Computed values

We ran r²SCAN+rVV10 on CH3F on amorphous Al2O3 with 7.2 OH/nm² (coverage 0.90 × 10¹⁴ cm⁻², molecular state) (remark: one small patch, and a learned potential made the glass; the surface is metastable, as it has a lower form) and found that its adsorbate net charge from Bader analysis is -0.02 e and its vacuum level shift upon adsorption is -0.52 eV.
We ran transition-state theory on HSE06-D3(BJ)//r²SCAN+rVV10 on the reaction SnCl2(g) + H* → SnHCl2* (insertion in a surface bond) at a surface Ge atom next to Si on (2×1) phase of H-capped Si(001) (periodic cell with a 2.36 nm² cross section) (remark: not checked against measurements) and found that its log_10 k(800 °C) for barrier crossing by the adsorbed reactant (k in s⁻¹) is 6.0 and its log_10 k(1000 °C) for barrier crossing by the adsorbed reactant (k in s⁻¹) is 7.0.
We ran ωB97M-V//ωB97X-D3(BJ) on gaseous Ru(CO)3(PF3) (name: tricarbonyl(trifluorophosphine)ruthenium) and found that its weight of C-centered 2p orbitals in the relaxed anion's excess-electron orbital is 34 %, its weight of Ru-centered 4d orbitals in the relaxed anion's excess-electron orbital is 21 %, its weight of O-centered 2p orbitals in the relaxed anion's excess-electron orbital is 16 %, its weight of C-centered 2s orbitals in the relaxed anion's excess-electron orbital is 7 %, its weight of P-centered 3p orbitals in the relaxed anion's excess-electron orbital is 6 % and its weight of Ru-centered 5s orbitals in the relaxed anion's excess-electron orbital is 4 %.
We ran r2SCAN on Pca21-phase ZrO2 with yttrium on 6.25% of its cation sites, 1.56% of its O sites vacant to compensate and a further 3.12% vacant without compensation (zero external stress, single Zr30Y2O61 SQS cell, concerted ferroelectric switching via tetragonal geometry) (remark: not checked against measurements) and found that its switching barrier Eb is 46.9 meV per formula unit, its E_reversed − E_initial (dopants fixed in place) is 33.4 meV per formula unit and its spontaneous polarization Ps (half the switched charge along c) is 46.3 μC/cm2.
When the reaction C4H9S* + H* → BuSH at a full inhibitor layer of butanethiol (bound by BuSH + OH* → C4H9S* + H2O; 3.3 per nm²) on amorphous HfO2 with 6.7 OH per 100 Å² of surface (lateral cell area: 1.19 nm²) is calculated with ωB97M-V//r²SCAN+rVV10 (remark: r2SCAN+rVV10 missed its lab check on layers' densities and losses; one patch of a glass that a learned potential made), the reaction barrier is 1.11 eV, the reaction energy excluding product desorption is 1.05 eV, the energy of reaction to the separated products is 2.51 eV and the desorption energy of the gaseous by-product is 1.46 eV.
When a Zn atom (with a share of the trapped electrons; neighbours O at 1.87 and 1.93 Å; nearest metal In at 2.57 Å; 2.35 Å from the defect) at an O vacancy (charge 0; the missing O was bonded to 1 In, 1 Ga and 2 Zn; nearest metals Zn at 2.1 Å, Ga at 2.2 Å, In at 2.3 Å, Zn at 2.4 Å and Zn at 3.0 Å) in underdense amorphous InGaZnO4 of density 4.75 g/cm³ is calculated with LAK ΔSCF on r²SCAN geometries (remark: not checked against measurements; a learned potential made the glass), the Zn 2p chemical shift in binding energy, referenced to the average of all Zn sites in the defect-free film is 0.00 eV.
We ran r²SCAN+rVV10 on Y-doped wurtzite AlN with Y on 33.3% of cation sites ((0001) film, εxx = εyy = +2%, single SQS cell (Al32Y16N48)) and found that its average Z*_Born(Al) for directions perpendicular to c is 2.63 e, its mean Z*zz of Al (z ∥ c) is 2.74 e, its average Z*_Born(Y) for directions perpendicular to c is 3.15 e, its mean Z*zz of Y (z ∥ c) is 3.42 e, its average Z*_Born(N) for directions perpendicular to c is -2.80 e and its mean Z*zz of N (z ∥ c) is -2.97 e.
We ran rev-vdW-DF2//r²SCAN+rVV10 on the reaction HfCp(NMe2)3 → Hf(C5H5)(NMe2)2* + NMe2* (HfCp(NMe2)3 = (cyclopentadienyl)tris(dimethylamido)hafnium) at a full inhibitor layer of butylphosphonic acid (bound by BuPO3H2 → PC4H10O3* + ½ H2; 5.4 per nm²) on clean tungsten (110) surface (lateral cell area: 1.48 nm²) (remark: not checked against measurements; a surface atom is drawn up, over an unknown barrier; from a constrained structure, not a true saddle) and found that its apparent activation energy relative to the separated reactants is 9.33 eV, its activation barrier from the adsorbed state is 9.93 eV and its ΔE‡ shift of the TS level by the inhibitor (inhibited − uninhibited, best site on each) is 11.71 eV.
When intact Zn–O bond near the amorphous SiO2/amorphous InGaZnO4 interface (0.6 Å into the amorphous SiO2 from interface 1, total charge 0, reaction: Zn-O + HCl → Zn-Cl + H-O) is calculated with HISS + transition-state theory with a kT/h prefactor (remark: one path at one site in one model; not checked against measurements), the log10(kf/s⁻¹) with zero-point energy correction at 125 °C is -20.7, the log10(kf/s⁻¹) with zero-point energy correction at 400 °C is -6.7, the log10 kr (s⁻¹, ZPE-corrected, T = 125 °C) is 7.8 and the log10 kr (s⁻¹, ZPE-corrected, T = 400 °C) is 10.1.
We ran scalar-relativistic Hartree-Fock on the isolated neutral C–Zn diatomic system (lowest electronic state found, classical scattering, repulsive part of the potential, vs. center-of-mass energy) (remark: not checked against measurements) and found that its momentum-transfer cross section at 100 eV is 2.06 Å², its momentum-transfer cross section at 300 eV is 1.12 Å², its momentum-transfer cross section at 1000 eV is 0.534 Å² and its momentum-transfer cross section at 3000 eV is 0.220 Å².
When bare cubic TaN(100) (lateral cell area of 0.77 nm²) is calculated with r²SCAN+rVV10, the E_vac − EF is 3.12 eV.
We ran PBEsol on Fe at the Cu(111)/β-Si3N4(0001) coincidence interface (area per solute 0.50 nm², supercell with 9:1 surface cells, rotation angle 0°, in-plane strains in Si3N4 of -0.3% and -0.3%) (remark: not checked against measurements; an idealized interface, with no sites tried inside the Si3N4) and found that its E_seg,min (from a bulk Cu substitutional site, negative if bound) is -0.44 eV.
When an O atom (bonded to 1 In, 1 Ga and 1 Zn; 2.43 Å from the defect) at an O vacancy (charge 0; the missing O was bonded to 1 In and 2 Ga; nearest metals Ga at 1.6 Å, Ga at 1.6 Å, In at 2.7 Å, Ga at 3.2 Å and Zn at 3.3 Å) in amorphous In-Ga-Zn oxide (In:Ga:Zn = 2:1:2) is calculated with r2SCAN (remark: such values missed their lab check; a learned potential made the glass), the C_Q (e²qQ/h) of ¹⁷O is 3.93 MHz and the asymmetry parameter η of the electric field gradient tensor is 0.48.
When SiF2/Ir(211) is calculated with r²SCAN+rVV10//rev-vdW-DF2 (remark: the same calculation in rev-vdW-DF2 missed its lab check on binding energies), the harmonic Gibbs free energy of adsorption at 10 Pa and 200 °C is -2.69 eV, the harmonic Gibbs free energy of adsorption at 10 Pa and 300 °C is -2.44 eV and the harmonic Gibbs free energy of adsorption at 10 Pa and 400 °C is -2.19 eV.
When H adatom on clean InP(110) (adsorbate loading of 0.68 per nm²) is calculated with r²SCAN+rVV10, the shortest bond from adsorbate H to surface P is 1.42 angstrom.
We ran LAK on a V_O in a TaN(001)-electrode stack of amorphous HfO2 (interface #1, 2.1 Å from the electrode's outermost atomic layer, first shell of 3 Hf and 1 Ta, 8.0×10¹³/cm²) (remark: one site in one model) and found that its ΔN_Bader of the electrode due to the defect (positive for electrons gained) is 0.38.
We ran PBEsol on the band of the Si-Cl stretch of Cl bonded to Si (mixed with the motion of the slab's own bonds; one mode per cell) at the reacting site after the step MoO2Cl2 → MoO2Cl* + Cl* on clean (100) face of silicon with p(2×2)-ordered buckled dimers (lateral cell size 1.2 nm²) (remark: the product may have lower forms) and found that its mean bond distance of the stretching bonds is 2.077 angstrom.
We ran transition-state theory on optB88-vdW//r²SCAN+rVV10 on Hf(NO3)4 adsorbed on (3 NH2 + 1 NH3) per 4 top Al atoms on AlN(0001) (lateral cell area: 1.00 nm²) (remark: not checked against measurements; the adsorbed molecule has a nearly broken bond; the polar slab has an unscreened field) and found that its Arrhenius activation energy of molecular desorption at 250 °C is 0.76 eV, its log10 k_des (k_des in s⁻¹) for desorption of the intact molecule at 150 °C is 10.8 and its log10 k_des (k_des in s⁻¹) for desorption of the intact molecule at 250 °C is 12.5.
When a single Mo adatom on two layers of pseudomorphic Ir on Ru(0001) is calculated with RPBE (remark: not checked against measurements; the added element's arrangement is assumed), the lowest hopping diffusion barrier is 0.605 eV.
We ran B3LYP-D4/C-PCM on the first transition state in the aqueous oxidation of the Si-C bond of Si(OH)3-CH3 (a cluster model of a low-k organosilicate) by H2O2 with F⁻ (3 further explicit waters, etchant at 1 mol/L, its parts already together, multistep oxidation; at this point: Si-O forms and H transfer) and found that its Si–C distance to the leaving group is 1.860 angstrom, its magnitude of the imaginary wavenumber is 149 cm⁻¹, its length of the forming Si–O bond is 2.190 angstrom and its bond angle between the attacking and departing groups is 82 °.
We ran HSE06 on a substitutional nitrogen dopant in Ge (total magnetic moment 1 μB for q = 0 and 0 μB for q = -1, metastable configuration at q = 0) and found that its mass-weighted structural difference ΔQ = (Σ mi ΔR_i²)^½ between charge states 0 and -1 is 3.58 amu^½ Å and its ΔR_max between charge states 0 and -1 is 0.43 angstrom.
When Mo(C6H6)2 adsorbed on a full inhibitor layer of acetic acid (bound by AcOH → C2H3O2* + ½ H2; 5.6 per nm²) on clean (100) surface of TiN (lateral cell area: 1.78 nm²) is calculated with rev-vdW-DF2//r²SCAN+rVV10 (remark: not checked against measurements; a structure isn't fully relaxed), the E_ads of the molecule (negative = bound) is -0.44 eV.
We ran PBEsol on a zirconium dopant on a carbon site in 4H-SiC (4H phase, Zr displaced from the quasi-cubic C site on relaxation, +1 charge state with 1 unpaired spin) (remark: from a small supercell, whose images affect the defect strongly) and found that its on-site IFC of Zr (softest axis) is 16.3 eV/Å², its intermediate principal value of the onsite force-constant tensor Φii of the zirconium atom is 19.7 eV/Å² and its on-site force constant of Zr along the stiffest direction is 37.0 eV/Å².
When the gas-phase reaction TaCl4(Me-amd) → TaCl4 + Me-amd (Me-amd: N,N'-dimethylacetamidinato) is calculated with ωB97M-V//PBE0-D3(BJ) (remark: not checked against measurements; unsure, as CCSD(T) disagrees), the BDE_298 is 375.0 kJ/mol, the G(products) − G(reactants) at 298 K and 1 bar is 319 kJ/mol, the G(products) − G(reactants) at 500 K and 1 bar is 279 kJ/mol and the G(products) − G(reactants) at 700 K and 1 bar is 239 kJ/mol.